First-principles data

According to DFT (r2SCAN), an In atom (bonded to 5 O; 3.12 Å from the defect) at an O vacancy holding one H (charge +1; as H on metal; the missing O was bonded to 2 In and 1 Ga; nearest metals In at 2.0 Å, In at 2.1 Å, Ga at 2.8 Å, In at 3.1 Å and Ga at 3.2 Å) in amorphous InGaO_x (In/Ga = 2/1) (remark: not checked against measurements; a learned potential made the glass; includes a lasting rearrangement of the glass; without the cell's charged background, about 0.2 eV higher per unit of positive charge; with the core hole its sign may differ) has an In 1s binding energy shift without final-state effects, relative to the In average in the defect-free film of 0.14 eV and a ΔE_B(In 1s, initial state) with respect to the same site in the defect-free cell of -0.12 eV.
According to PBEsol + Boltzmann transport with a constant mean free path, tetragonal LaRu2Al2B [#123] (r2SCAN lattice parameters and atomic positions) (remark: the same calculation in r2SCAN missed its lab check) has an effective carrier density derived from the magnitude of the averaged Hall coefficient at 295 K of 1.02 ×10²² cm⁻³ and a Hall mobility per nm of mean free path at 295 K of 2.57 cm²/(V s).